At the r2SCAN+rVV10 level, acetic acid adsorbed on bare IrO2(110) (coverage 0.83 per nm², intact) (remark: the thin slab distorts; at best metastable, as a reacted form is lower in r2SCAN+rVV10) shows a deformation energy of the surface of 0.11 eV, a deformation energy of the adsorbate of 0.16 eV, an interaction energy of the deformed adsorbate and surface of -2.38 eV and a nonlocal dispersion term of the adsorption energy of -0.33 eV.